First-principles data

Q: What does HSE06 give for calcium vanadium oxide (Ca5VO6) in C2/m?
A: The lowest energy among non-FM spin configurations, referenced to FM is -51 meV per magnetic atom.

Q: What does r²SCAN give for the V-Co compound VCo in Pm-3m?
A: The lowest energy among non-FM spin configurations, referenced to FM is 78 meV per magnetic atom.